MoKFr2Cl6 (Fm-3m) / r²SCAN+U+rVV10 shifted to the HSE06 gap / lowest photon energy with direct absorption coefficient α_dir ≥ 10 μm⁻¹: 5.25 eV / optical absorption coefficient for vertical transitions at a wavelength of 589 nm: 0.00 per μm / photovoltaic efficiency limit of a 0.5 μm film from direct optical transitions: 0.0 %
Pd2RbS3 (R-3m) / r²SCAN+SOC / SOC-corrected r2SCAN band gap: 1.15 eV
Al9FeSr (P63/mmc), Fe-57 Moessbauer spectrometry / r²SCAN / Fe isomer shift δ (vs. α-Fe): 0.03 mm/s / quadrupole splitting (QS) at the Fe site: -0.15 mm/s / electric field gradient V_zz at Fe: -0.88 ×10²¹ V/m² / Fe quadrupolar asymmetry parameter η_Q: 0.00
Zn5Au7Ca (Imm2) / r²SCAN / shortest Au–Zn bond length: 2.62 Å / closest Zn–Zn contact distance: 2.62 Å / shortest Ca–Au bond length: 3.03 Å
Cu5As (Cmme) / r²SCAN / plasma energy ħω_p: 4.83 eV / RMS Fermi velocity: 6.11 ×10⁵ m/s / product of resistivity and mean free path: 14.1 ×10⁻¹⁶ Ω m² / lowest Drude plasma frequency: 4.66 eV / largest intraband plasma frequency: 5.01 eV / ρ_0λ along the best axis: 13.1 ×10⁻¹⁶ Ω m²
Th3P4-type Th3As4 / r²SCAN+rVV10 / As 4p-band center vs. VBM (occupied states): -2.17 eV
YPTe (Pnma) / r²SCAN / m_e* (DOS): 0.95 m0 / electron effective density of states (Nc) at 300 K: 2.3e+19 per cm³ / gap to the next-higher conduction band: 0.00 eV / hole effective mass m_h*: 0.76 m0 / density of states effective mass of holes: 2.9 m0 / effective density of states for holes at T = 300 K: 1.2e+20 per cm³
UAcYO6 (P-31c) / r²SCAN / mean Bader effective charge Q_B of Y: 2.22 e / mean Bader effective charge Q_B of Ac: 2.39 e / mean Bader effective charge Q_B of U: 2.96 e / mean Bader effective charge Q_B of O: -1.26 e